- coherent Rh(111)/Ru(0001) interface doped with Co, solute coverage 1 atom per 0.75 nm², 1:1 coincidence cell, 0° rotation, Ru strained -0.6% and -0.6%: GGA-PBEsol (remark: not checked against measurements; an idealized interface, with no sites tried inside the Ru) min E$_{seg}$ vs. substitutional solute in bulk Rh (E$_{seg}$ < 0: segregation favored) 0.01 eV
- reactant complex of the gas-phase ligand exchange Sc(Me-amd)Cp2 + AlCl3 → Sc(Me-amd)CpCl + AlCpCl2, singlet; Me-amd: N,N'-dimethylacetamidinate: ωB97M-V//ωB97X-D3(BJ) (remark: not checked against measurements) enthalpy at 298 K with respect to the infinitely separated reactants -181.9 kJ/mol